Compound	Symmetry	Case	Method	Remark	Equilibrium activation energy of diffusion by Nb vacancies, from its most stable site (Nb-rich) [eV]	Equilibrium activation energy of diffusion by C vacancies, from its most stable site (Nb-rich) [eV]	Equilibrium activation energy of diffusion by Nb vacancies, from its most stable site (C-rich) [eV]	Equilibrium activation energy of diffusion by C vacancies, from its most stable site (C-rich) [eV]
NbC (niobium carbide)	#225	Ga dissolved, rich limits from the elemental reference phases or the onset of spontaneous vacancy formation, neglecting secondary compound phases	r2SCAN meta-GGA	this method missed its lab check; this route is in doubt	7.30	3.72	7.24	3.90